Calculations on strontium platinum boride (SrPt4B) [P6/mmm, #191] with r2SCAN+SOC yield a density of states within about 0.4 eV of the Fermi level of 0.496 states/eV per atom.
With HSE06, we obtain for substitutional tin on the arsenic site (next to 4 Al) in InAl3As2Sb2 [P3m1, #156] (sublattice concentration 1/8) (remark: doubtful: it includes the strain energy of another functional's geometry) a substitution energy of 1.9 eV.
With r²SCAN, we obtain for CaYIr4 intermetallic [F-43m, #216] a lattice constant a of 7.532 Å.
With r²SCAN, we obtain for hafnium titanium nickel silicide (HfTiNi2Si2) [R3m, #160] a hole mass (harmonic mean over directions) of 0.825 m_e.
With PBEsol, we obtain for Ba3CaAu2O4Cl2 [Pm, #6] a volume of 23 Å³/atom.
Calculations on the neutral copper vacancy in copper mercury gallium selenide (CuHg2GaSe4) [I-42m, #121] (relative to the pure elements, supercell of 32 atoms) with LDA (remark: doubtful: it includes the strain energy of another functional's geometry) yield a formation energy of 0.5 eV.
With r²SCAN, we obtain for substitutional silver on the strontium site in orthorhombic SrZrO3 [Pnma, #62] (sublattice concentration 1/8) a lattice constant a of 5.839 Å, a lattice constant b of 8.184 Å, a lattice constant c of 5.776 Å, a mean distance from the doped site to its 8 nearest neighbours of 2.787 Å and a change in volume per atom of -0.628 %.
With PET-OMat-S (machine-learned potential), we obtain for substitutional chromium on the platinum site in CuAu-type NiPt (sublattice concentration 1/16) a substitution energy of -0.1 eV.
Calculations on a neutral magnesium interstitial in Mg2Au3Ag4 intermetallic [C2/m, #12] (relative to the pure elements, supercell of 36 atoms) with PET-OMat-S (machine-learned potential) (remark: doubtful: a label or description may not fit the structure that was computed) yield a formation energy of 1.4 eV.
Calculations on substitutional molybdenum on the titanium site in half-Heusler TiPtGe (sublattice concentration 1/8) with PBEsol (remark: doubtful: the moment doesn't fit the electron count, so bands are partly filled on this k-mesh) yield a net spin moment of the cell of 1.778 μB and a largest spin moment on one atom of 0.972 μB.
With PET-OMat-S (machine-learned potential), we obtain for the (001) surface of NbCo [Pnma] (10.0 Å film) a surface energy of 2.2 J/m2.
Calculations on substitutional silicon on the aluminum site (7-fold site) in SrCu2Al3 intermetallic [Cmcm, #63] (sublattice concentration 1/12) with PET-MAD-S 1.6 (machine-learned potential) yield a substitution energy of 0.1 eV.